Computed values

transition-state theory on optB88-vdW//r2SCAN+rVV10 (no better than guessing on published processes) run on adsorbate-free TiN(100) versus a-Si3N4 with coverages of 4.3 NH2 nm⁻² and 4.3 NH nm⁻², initial uptake of bis(ethylcyclopentadienyl)ruthenium after the inhibitor butanethiol (100 Pa; a full layer wherever it stays), 10 Pa precursor partial pressure (remark: r2SCAN+rVV10 missed its lab check on sticking probabilities; first steps on ideal surfaces, not a film's selectivity; one patch of a glass that a learned potential made; the slab has a lower form; this approach missed its lab check on selectivity; uptake on Si3N4 is rough; uptake on TiN(100) is rough) finished: orders of magnitude in uptake-rate ratio, TiN(100) over Si3N4, at 150 °C = -25.7, orders of magnitude in uptake-rate ratio, TiN(100) over Si3N4, at 250 °C = -20.7, orders of magnitude in uptake-rate ratio, TiN(100) over Si3N4, at 350 °C = -17.3